| formula | case | functional | remark | result |
|---|---|---|---|---|
| bilayer of GaSe-type Ga2SSe (S-Ga-Ga-Se from the bottom) in AbbA CaaC stacking | stacking sequence read from the bottom up, capital letters denote anions | rev-vdW-DF2 | not checked against measurements; sensitive to the choice of valence shells | energy relative to AbbA BccB stacking 3.34 meV per unit cell; interlayer spacing between the facing atomic planes 3.190 Å |
| bilayer GaS with parallel layers in the AbbA AbbA stacking | εxx = εyy = +4%, atomic planes listed from the bottom, A/B/C for anions and a/b/c for cations | rev-vdW-DF2 | not checked against measurements | energy relative to AbbA BccB stacking 75.33 meV per unit cell; interlayer spacing between the facing atomic planes 3.769 Å |
| a bilayer of GaSe-type In2SeTe (Se-In-In-Te from the bottom) on GaSe-type In2SeTe (Te-In-In-Se from the bottom) in AbbA AbbA stacking | sites lettered from the bottom, anions in capitals | rev-vdW-DF2 | not checked against measurements; sensitive to the choice of valence shells | energy relative to AbbA BccB stacking 108.73 meV per unit cell; interlayer spacing between the facing atomic planes 3.823 Å |
| bilayer of GaSe-type In2SSe (S-In-In-Se from the bottom) in AbbA AbbA stacking | stacking sequence read from the bottom up, capital letters denote anions | optB86b-vdW | not checked against measurements; sensitive to the choice of valence shells | energy relative to AbbA BccB stacking 91.26 meV per unit cell; interlayer spacing between the facing atomic planes 3.709 Å |
| parallel bilayer of GaSe with its upper layer shifted 5/12 of the cell's long diagonal from AbbA AbbA stacking | at +2% biaxial strain, sites lettered from the bottom, anions in capitals, AbbA BccB is at 1/3 | r²SCAN+rVV10 | not checked against measurements | energy relative to AbbA BccB stacking 8.86 meV per unit cell; interlayer spacing between the facing atomic planes 3.341 Å; electrostatic potential step (vacuum above minus below) -9.7 mV |